Simulation summary

DD-PBE0 on HSE06 geometries gives Pd on Al's site in wurtzite AlN (space group P63mc) (charge -1, spin 1, about Cs symmetry, nucleus: Al with 4 N at 1.81 to 1.90 Å, 3.16 Å from the atom with the most spin, mean of 2 alike) a ²⁷Al CQ of -5.92 MHz and a net unpaired spin inside the atomic Voronoi polyhedron of -0.001 electrons. HSE06 predicts that a Ga atom occupying an Al lattice site paired with an Al monovacancy in corundum (aluminum oxide) (charge -2, spin 1/2, about C1 symmetry, nucleus: Al with 6 O at 1.83 to 1.96 Å, 1.86 Å from the atom with the most spin) has a ²⁷Al CQ of -1.78 MHz, an asymmetry parameter of the electric-field-gradient (EFG) tensor of 0.38, a net unpaired spin inside the atomic Voronoi polyhedron of -0.007 electrons, a s-projected spin magnetization within the atom's PAW sphere of -0.003 electrons, a spin-up minus spin-down p occupation in the atom's PAW sphere of -0.005 electrons and a d-projected spin magnetization within the atom's PAW sphere of -0.001 electrons.